Zn2Cu2Ca3P4 [P-3m1, No. 164]; DFT (r2SCAN); electron density of states mass: 1.5 m_e; effective density of conduction states at 300 K: 4.8e+19 per cm³; distance to the next conduction band: 0.14 eV; hole mass: 0.28 m_e; hole density of states mass: 0.67 m_e; effective density of valence states at 300 K: 1.4e+19 per cm³
BiEuBa2O6 [P-1, No. 2]; DFT (r2SCAN); electron density of states mass: 4.3 m_e; effective density of conduction states at 300 K: 2.2e+20 per cm³; distance to the next conduction band of its spin: 1.48 eV; hole mass: 4.1 m_e; hole density of states mass: 4.8 m_e; effective density of valence states at 300 K: 2.6e+20 per cm³
NiSr2H6 [Cmce, No. 64]; DFT (r2SCAN); electron density of states mass: 1.7 m_e; effective density of conduction states at 300 K: 5.5e+19 per cm³; distance to the next conduction band: 0.00 eV; hole mass: 0.69 m_e; hole density of states mass: 11 m_e; effective density of valence states at 300 K: 9.4e+20 per cm³
delafossite AlAgO2 [R-3m, No. 166]; DFT (r2SCAN); electron density of states mass: 0.65 m_e; effective density of conduction states at 300 K: 1.3e+19 per cm³; distance to the next conduction band: 4.85 eV; hole mass: 1.4 m_e; hole density of states mass: 9.5 m_e; effective density of valence states at 300 K: 7.4e+20 per cm³
Y3BiO6 [R-3]; DFT (r2SCAN); electron density of states mass: 10 m_e; effective density of conduction states at 300 K: 7.9e+20 per cm³; distance to the next conduction band: 0.22 eV; hole mass: 2.5 m_e; hole density of states mass: 6.0 m_e; effective density of valence states at 300 K: 3.7e+20 per cm³
ScMgCuS3 [P21/m, No. 11]; DFT (r2SCAN); electron density of states mass: 0.82 m_e; effective density of conduction states at 300 K: 1.9e+19 per cm³; distance to the next conduction band: 0.32 eV; hole mass: 0.89 m_e; hole density of states mass: 2.4 m_e; effective density of valence states at 300 K: 9.3e+19 per cm³
AgIrS2O8 [C2/m, No. 12]; DFT (r2SCAN); electron density of states mass: 7.2 m_e; effective density of conduction states at 300 K: 4.8e+20 per cm³; distance to the next conduction band: 0.53 eV; hole mass: 2.8 m_e; hole density of states mass: 7.8 m_e; effective density of valence states at 300 K: 5.4e+20 per cm³
AgNa3F7 [Cm, No. 8]; DFT (r2SCAN); electron density of states mass: 4.5 m_e; effective density of conduction states at 300 K: 2.4e+20 per cm³; distance to the next conduction band of its spin: 0.24 eV; hole density of states mass: 21 m_e; effective density of valence states at 300 K: 2.4e+21 per cm³; distance to the next valence band of its spin: 0.08 eV
VMnKCl6 [P312, No. 149]; r2SCAN+U+rVV10; electron density of states mass: 2.7 m_e; effective density of conduction states at 300 K: 1.1e+20 per cm³; distance to the next conduction band of its spin: 1.69 eV; distance to the conduction bottom of the other spin: 1.30 eV; hole mass: 5.0 m_e; hole density of states mass: 3.7 m_e
NaTm(SO4)2 [P21/m]; DFT (r2SCAN); electron density of states mass: 5.7 m_e; effective density of conduction states at 300 K: 3.4e+20 per cm³; distance to the next conduction band: 0.00 eV; hole mass: 4.9 m_e; hole density of states mass: 11 m_e; effective density of valence states at 300 K: 9.2e+20 per cm³
BiAg5O4 [P21/c, No. 14]; DFT (r2SCAN); electron density of states mass: 6.5 m_e; effective density of conduction states at 300 K: 4.2e+20 per cm³; distance to the next conduction band: 0.00 eV; hole mass: 2.4 m_e; hole density of states mass: 4.2 m_e; effective density of valence states at 300 K: 2.1e+20 per cm³
BaEuCu2Se2F2 [P4mm]; DFT (r2SCAN); electron density of states mass: 0.20 m_e; effective density of conduction states at 300 K: 2.3e+18 per cm³; distance to the next conduction band of its spin: 0.11 eV; distance to the conduction bottom of the other spin: 0.20 eV; hole density of states mass: 26 m_e; effective density of valence states at 300 K: 3.3e+21 per cm³
MoSr3O6 [P21/c, No. 14]; DFT (r2SCAN); electron density of states mass: 1.4 m_e; effective density of conduction states at 300 K: 4e+19 per cm³; distance to the next conduction band: 0.00 eV; hole mass: 5.2 m_e; hole density of states mass: 12 m_e; effective density of valence states at 300 K: 1e+21 per cm³
Tl2KCsF4 [P2/m, No. 10]; DFT (r2SCAN); electron density of states mass: 0.71 m_e; effective density of conduction states at 300 K: 1.5e+19 per cm³; distance to the next conduction band: 0.63 eV; hole mass: 2.9 m_e; hole density of states mass: 4.2 m_e; effective density of valence states at 300 K: 2.2e+20 per cm³
Tl3Ce2BiS6 [C2/m]; r2SCAN+rVV10; electron density of states mass: 0.41 m_e; effective density of conduction states at 300 K: 6.6e+18 per cm³; distance to the next conduction band of its spin: 0.49 eV; hole density of states mass: 35 m_e; effective density of valence states at 300 K: 5.1e+21 per cm³; distance to the next valence band of its spin: 1.09 eV
Cd3SrRb4F12 [Im-3m, No. 229]; DFT (r2SCAN); electron density of states mass: 0.52 m_e; effective density of conduction states at 300 K: 9.3e+18 per cm³; distance to the next conduction band: 2.64 eV; hole mass: 1.2 m_e; hole density of states mass: 1.1 m_e; effective density of valence states at 300 K: 3e+19 per cm³